Computed values

TiPdAu4 in No. 12 by DFT (r2SCAN) -> formation energy -0.28 eV per atom
orthorhombic NaBF4 by DFT (r2SCAN) -> CBM effective mass 0.64 m_0
CePtSn in No. 189 by DFT (r2SCAN) -> elastic tensor component C11 162 GPa, elastic tensor component C12 59.6 GPa, elastic tensor component C13 79.4 GPa, elastic tensor component C33 165 GPa, elastic tensor component C44 53.6 GPa
FeSb3(PO4)6 in No. 146 by r2SCAN+U -> distance between the nearest phosphorus and oxygen atoms 1.48 Å, distance between the nearest antimony and oxygen atoms 1.96 Å, distance between the nearest iron and oxygen atoms 1.97 Å
Pt4Ga3Al in No. 146 by DFT (r2SCAN) -> plasma frequency ωp 3.12 eV, rms electron group velocity at EF 5.25 ×10⁵ m/s, λ × ρ0 28.2 ×10⁻¹⁶ Ω m², lowest plasma frequency ωp 3.08 eV, largest principal value of ωp 3.14 eV, resistivity–mean free path product along the best axis 27.8 ×10⁻¹⁶ Ω m²
BiMnIrO6 in No. 102 by hybrid DFT (HSE06) -> largest unsigned sphere-projected magnetic moment among manganese sites 3.47 μ_B, largest unsigned sphere-projected magnetic moment among iridium sites 0.51 μ_B
La4CO3 in No. 13 by DFT (r2SCAN) -> La 5d PDOS at EF (states/eV/La atom) 0.46, La 4f PDOS at EF (states/eV/La atom) 0.089, C 2p PDOS at EF (states/eV/C atom) 0.11, O 2p PDOS at EF (states/eV/O atom) 0.037
C11H13BrN2O in P21 by r2SCAN+rVV10 -> energy above hull (E_hull) 234 meV atom⁻¹, crystal binding energy relative to isolated atoms 4.72 eV per atom, mass density 1.67 g/cm^3
Sr10CoFe4Mo5O30 in No. 2 by r2SCAN+U -> theoretical bandgap energy 0.67 eV
C4H21NO6 in No. 11 by r2SCAN+rVV10 shifted to the HSE06 gap -> photon energy at which the direct absorption coefficient reaches 1 μm⁻¹ 6.42 eV, theoretical absorption onset energy minus bandgap 0.29 eV, photon energy at which the direct absorption coefficient reaches 10 μm⁻¹ 8.27 eV, α_direct at λ = 589 nm 0.00 per μm, η_max of an ideal 0.5 μm thick solar cell (direct transitions only) 0.0 %
Ca3LaRh in No. 12 by DFT (r2SCAN) -> average volume per atom 35.2 Å³ per atom
TiVSb in No. 59 by DFT (r2SCAN) -> maximum sphere-projected spin moment 1.52 μ_B